First-principles data

r²SCAN+U predicts that F6 Fe5 H3 O4 [P1] (remark: the magnetic order is undecided) has a largest site-resolved magnetic moment of 3.89 μ_B, a μ_0M_s of 0.00 T and a FM stabilisation energy against the most favourable competing order of -26 meV per magnetic atom.

r²SCAN+rVV10 gives Li3CaVN3 [C2/m] a D_calc of 2.99 g/cc, a signed distance to the hull of all other phases (positive above) of 25 meV per atom and a cohesive energy per atom of 4.36 eV atom⁻¹.

r²SCAN+rVV10 predicts that Cs2 Li1 O4 V1 [Cmc2₁] has a B0 of 38 GPa.

r²SCAN gives Cu1 F4 Rb1 [Immm] a D_calc of 3.77 g/cc, a signed distance to the hull of all other phases (positive above) of 27 meV per atom and a cohesive energy per atom of 3.54 eV atom⁻¹.

r²SCANh predicts that Li3 Na1 O4 Ti1 [Fmm2] has a mean atomic volume of 11 Å³/atom.

HSE predicts that RbTaO3 [R-3] has a calculated min. direct gap of 6.01 eV.

r²SCAN predicts that Cu3 Eu2 Ir1 [R-3m] has a mean atomic volume of 17 Å³/atom.

r²SCAN gives SnReF6 [R-3] a mean atomic volume of 13 Å³/atom.

HSE gives Cr1 F6 Zr1 [I4/mmm] a calculated min. direct gap of 3.77 eV.

r²SCAN gives MoB2O6 [P1] a mean atomic volume of 12 Å³/atom.

r²SCAN+U gives Ga1 Li2 Mo1 O4 [Cc] a magnetic moment per atom of 0.0 μB/atom.

r²SCAN+rVV10 gives As10 Ba3 Gd2 Th5 [R-3m] a formation enthalpy of -1.6 eV atom⁻¹.

HSE gives Cs1 Cu1 Se4 W1 [P4/n] a calculated min. direct gap of 2.13 eV.

r²SCAN gives In2 Pd1 Te4 [I4/m] a formation enthalpy of -0.4 eV atom⁻¹.

r²SCAN predicts that C15 EuPd₂ has a formation enthalpy of -0.7 eV atom⁻¹.

a switching path (energies and Berry phases in r²SCAN) gives Fe2 O4 Sr1 [Cm] an intrinsic ferroelectric switching field Esw of 3.1 MV/cm.